DFT results

Formula  System  Method  Remark  Electron affinity [eV]
ordered ZrSe₁.₅S₀.₅  2D slab, biaxially strained in plane by +3%  GGA-PBE  doubtful  5.12
SnBiSbTe₄  2D slab, biaxially strained in plane by -1.5%  PW91  -  4.21
MoSSe  sheet, +2% biaxial strain in its plane  DFT-LDA  doubtful  4.28
calcium hydride chloride  2D slab  r2SCAN+D3(BJ)-ATM+SOC  -  2.32
AgBiCl₄  2D slab  GGA-PBE  -  4.80
BiSbS₃  2D slab  GGA-PBEsol  doubtful  5.32
Sn₂GeSe₆  2D slab, biaxially strained in plane by +6%  GGA-PBEsol  -  5.67
ordered Hf₀.₅Ti₀.₅S₃  2D slab  rSCAN  doubtful  5.25
gallium telluride  2D slab, uniaxial ΔL/L0 = +1.5% along the in-plane direction orthogonal to a shortest lattice vector  WC  -  4.02
lead chloride  2D slab, cell parameters taken from PbBr₂  GGA-PBEsol  -  4.33
InGe₂SbS₅  2D slab  r²SCAN  doubtful  5.23
lead iodide  2D slab  HSE06@PBE  -  3.74
chromium oxybromide  2D slab, biaxially strained in plane by -1.5%  PBE+U  -  4.99
gallium nitride  2D slab  PW91  -  3.49
Bi2P2SeTe2S3  sheet  GGA-PBE  doubtful  4.50
AlIn₄GaTe₃Se₃  2D slab, biaxially strained in plane by -1.5%  r²SCAN  doubtful  3.55
ordered Hf₀.₅Zr₀.₅Sn₂S₆  2D slab, uniaxial strain εxx = +1%, x ∥ shortest lattice vector  LAK  -  5.52
SnSb₂Te₄  2D slab, biaxially strained in plane by +2.4%  r²SCAN  -  4.60
germanium telluride  2D slab, biaxially strained in plane by -1.5%  RPBE  -  3.29
Sn₂BiNbO₆  2D slab, biaxially strained in plane by +0.8%  HSE  -  2.37
HfZrSnSe₆  2D slab  GGA-PBEsol  -  5.66
CdMnCl4  sheet, +2.4% biaxial strain in its plane  GGA-PBEsol  -  4.44
Bi₂GaSbTe₆  2D slab  r²SCAN  doubtful  4.77
PbBi₂Se₄  2D slab, uniaxial ΔL/L0 = +2% along the in-plane direction orthogonal to a shortest lattice vector  GGA-PBEsol  -  5.20